Computed values

Tl3PaV2Te6 in C2/m was studied in r2SCAN+rVV10, where its absolute local spin moment on Pa including SOC equals 0.38 μ_B, its absolute local spin moment on V including SOC equals 2.56 μ_B and its net spin moment μ$_{S}$ from a spin-orbit calculation equals 5.97 μB per formula unit.

Within r²SCAN, MnPd6Bi in P4/mmm is found to have an absolute local spin moment on Mn including SOC of 4.24 μ_B, an absolute local spin moment on Pd including SOC of 0.11 μ_B and a net spin moment μ$_{S}$ from a spin-orbit calculation of 4.94 μB per formula unit.

CrSbSe in P2$_{1}$3, No. 198 was studied in r²SCAN, where its absolute local spin moment on Cr including SOC equals 3.03 μ_B and its net spin moment μ$_{S}$ from a spin-orbit calculation equals 3.00 μB per formula unit.

Within r2SCAN+U+rVV10, Rb2NaVI6 in C2/m is found to have an absolute local spin moment on V including SOC of 2.03 μ_B and a net spin moment μ$_{S}$ from a spin-orbit calculation of 2.01 μB per formula unit.

Within r²SCAN, Ti$_{2}$TaZn$_{3}$ in P4/mmm, No. 123 is found to have an absolute local spin moment on Ti including SOC of 0.78 μ_B.

Tl$_{3}$Pu$_{2}$Br$_{8}$ in C2/m, No. 12 was studied in r2SCAN+U, where its absolute local spin moment on Pu including SOC equals 5.03 μ_B and its net spin moment μ$_{S}$ from a spin-orbit calculation equals 10.73 μB per formula unit.

Within r²SCAN, NiPdAuZn in F$\bar{4}$3m, No. 216 is found to have an absolute local spin moment on Ni including SOC of 0.38 μ_B.

Within r2SCAN+rVV10, elpasolite Cs$_{2}$NaYbBr$_{6}$ is found to have an absolute local spin moment on Yb including SOC of 0.75 μ_B.

Within r²SCAN, Li$_{4}$YOsO$_{6}$ in C2, No. 5 is found to have an absolute local spin moment on Os including SOC of 1.34 μ_B.

Within r2SCAN+U+rVV10, Pb$_{3}$MnBr$_{8}$ in C222, No. 21 is found to have an absolute local spin moment on Mn including SOC of 4.57 μ_B and a net spin moment μ$_{S}$ from a spin-orbit calculation of 5.00 μB per formula unit.

Within r²SCAN, CePtIn4 in Cmcm is found to have an absolute local spin moment on Ce including SOC of 1.04 μ_B.

Li$_{2}$HgZnF$_{8}$ in C2/m, No. 12 was studied in r²SCAN, where its absolute local spin moment on Hg including SOC equals 0.20 μ_B, its absolute local spin moment on Zn including SOC equals 0.21 μ_B and its net spin moment μ$_{S}$ from a spin-orbit calculation equals 1.23 μB per formula unit.

Cs2AuF6 in I4/mmm was studied in r²SCAN, where its absolute local spin moment on Au including SOC equals 0.41 μ_B.

Mo$_{3}$FePtN in P2$_{1}$3, No. 198 was studied in r²SCAN, where its absolute local spin moment on Fe including SOC equals 2.93 μ_B and its net spin moment μ$_{S}$ from a spin-orbit calculation equals 2.60 μB per formula unit.

Tl$_{4}$PuO$_{5}$ in I4/m, No. 87 was studied in r2SCAN+U, where its absolute local spin moment on Pu including SOC equals 1.87 μ_B.

Within r²SCAN, HfMnCo$_{2}$Ir$_{2}$Al$_{2}$ in P$\bar{4}$m2, No. 115 is found to have an absolute local spin moment on Mn including SOC of 3.35 μ_B, an absolute local spin moment on Co including SOC of 1.23 μ_B and a net spin moment μ$_{S}$ from a spin-orbit calculation of 5.06 μB per formula unit.

Ti$_{2}$RhIr in Fm$\bar{3}$m, No. 225 was studied in r²SCAN, where its absolute local spin moment on Rh including SOC equals 0.38 μ_B.

Within r²SCAN, LiBaPuS$_{3}$ in Cmcm, No. 63 is found to have an absolute local spin moment on Pu including SOC of 4.53 μ_B.

LaHfSn in P4/nmm, No. 129 was studied in r²SCAN, where its absolute local spin moment on La including SOC equals 0.22 μ_B, its absolute local spin moment on Hf including SOC equals 0.43 μ_B and its net spin moment μ$_{S}$ from a spin-orbit calculation equals 0.68 μB per formula unit.

Cs$_{2}$NbTe$_{3}$ in Cmcm, No. 63 was studied in r2SCAN+rVV10, where its absolute local spin moment on Nb including SOC equals 0.79 μ_B and its net spin moment μ$_{S}$ from a spin-orbit calculation equals 1.00 μB per formula unit.

Within r²SCAN, Na$_{3}$U$_{3}$SnS$_{8}$ in R$\bar{3}$m, No. 166 is found to have an absolute local spin moment on U including SOC of 2.02 μ_B and a net spin moment μ$_{S}$ from a spin-orbit calculation of 6.65 μB per formula unit.

Tl$_{2}$PuBr$_{6}$ in P2$_{1}$/c, No. 14 was studied in r2SCAN+U, where its absolute local spin moment on Pu including SOC equals 3.84 μ_B and its net spin moment μ$_{S}$ from a spin-orbit calculation equals 3.87 μB per formula unit.

neptunium antimonide in P4/mmm, No. 123 was studied in r2SCAN+rVV10, where its absolute local spin moment on Np including SOC equals 3.92 μ_B and its net spin moment μ$_{S}$ from a spin-orbit calculation equals 4.34 μB per formula unit.

Within r²SCAN, PaMo$_{6}$S$_{8}$ in R$\bar{3}$, No. 148 is found to have an absolute local spin moment on Pa including SOC of 0.83 μ_B and a net spin moment μ$_{S}$ from a spin-orbit calculation of 0.92 μB per formula unit.